We ran rev-vdW-DF2 on Ir(MeCp)(chd) adsorbed on Ir(111) precovered with 5.6 CO per nm² (1.61 nm² cell, chd: 1,3-cyclohexadiene) (remark: includes a transfer of charge that depends on the cell, and is probably overstated) and found that its net Bader charge on the adsorbate is 0.40 e, its work function change on adsorption is -1.09 eV and its highest harmonic wavenumber of the adsorbate is 3158 cm-1. When a Zn atom (with a share of the trapped electrons; neighbours O at 1.93, 1.95 and 2.01 Å; nearest metal Zn at 2.62 Å; 4.1 Å from the defect) at interstitial H (charge -1; as a hydroxyl; nearest metals Zn at 2.5 Å, Ga at 2.6 Å, Zn at 2.6 Å, Ga at 2.8 Å and In at 2.8 Å) in a-InGaZnO₄ (cooling rate 270 K/ps) is calculated with HSE06 ΔSCF on r²SCAN geometries (remark: not checked against measurements; a learned potential made the glass; it may ionize in a larger cell; metals trap two of the electrons, and in HSE06 such forms are almost never as stable as charge +1; without the cell's charged background, about 0.2 eV higher per unit of positive charge), the core-level Zn 2p binding-energy shift (relative to its element's mean in the defect-free film) is -0.48 eV. When the reaction AcOH → OAc* + H* (by O-H scission; AcOH = acetic acid) on amorphous Al2O3 with 7.2 OH per nm² (1.11 nm² cell) is calculated with ωB97M-V//r²SCAN+rVV10 (remark: not checked against measurements; one patch of a glass that a learned potential made; the slab has a lower form), the reaction energy (from the separated reactants to the adsorbed products, with the surface annealed) is -1.49 eV. When free-standing GeO₂ in the rutile structure (P42/mnm, (101) slab, thickness = 5 cation layers) (bare surfaces) is calculated with r²SCAN+rVV10 (remark: this method missed its lab check), the change from the bulk in the spacing between cation layers 1 and 2 (counted from the surface, mean of both faces) is -0.2 % and the change from the bulk in the spacing between cation layers 2 and 3 (counted from the surface, mean of both faces) is 0.3 %. When the elementary step Ir(CH₂CHCH₂)* → Ir* + CH₂CHCH₂* on the Al/Ir-terminated IrAl(110) slab is calculated with r²SCAN+rVV10//rev-vdW-DF2 (remark: the same calculation in rev-vdW-DF2 missed its lab check; DFT didn't follow the whole path), the activation barrier from the adsorbed reactant is 1.58 eV. When Mg1 O1 (211) (Fm3̄m, #225) (15.4 Å thick slab, stepped cleavage, 5.93 × 7.27 Å surface cell, Mg atom 1.45 Å below the topmost atom) is calculated with r²SCAN, the Bader charge is 1.66 e and the shortest Mg-O distance is 2.037 Å. When an O atom (neighbours Zn at 1.94 Å (which has 4 O), Zn at 2.01 Å (5 O), Zn at 2.04 Å (4 O), In at 2.05 Å (4 O)) in amorphous mixed oxide of indium, gallium and zinc in the atomic proportions 5:1:6 (quenched sample no. 4, free of defects) is calculated with r²SCAN ΔSCF (remark: not checked against measurements; a learned potential made the glass), the core-level O 1s binding-energy shift (relative to its element's mean in the defect-free film) is 0.27 eV. We ran ωB97M(2) with measured sublimation enthalpies on the reaction Ru(EtCp)(dmpd)(g) + 4 CH3CH(CH3)OH(g) → Ru(s) + 4 CH3C(CH3)O(g) + 7 C2H4(g) (dmpd: 2,4-dimethylpentadienyl) (remark: the same calculation in ωB97M-V missed its lab check) and found that its reaction enthalpy at 298 K is 5.44 eV.